* amorphous-phase GeSe2, reaction Se-Se + HCl → Se-Cl + H-Se of one molecule with one Se-Se bond, 3 typical bonds, averaged: rev-vdW-DF2 on r2SCAN+rVV10 geometries (remark: the same calculation in r2SCAN+rVV10 missed its lab check on reaction energies; a learned potential made the glass; many such bonds gave no path; at some sites the attacked bond doesn't fully break) reaction energy (from the free gas and the empty glass, negative if favourable) 0.53 eV
* bare monoclinic HfO2(-111), Cl atom (bonded to Cl) of intact adsorbed Cl2, coverage 0.76 per nm²: r2SCAN on r2SCAN+rVV10 geometries (remark: at best metastable, as a reacted form is lower) Bader charge of Cl (ground state) -0.07 e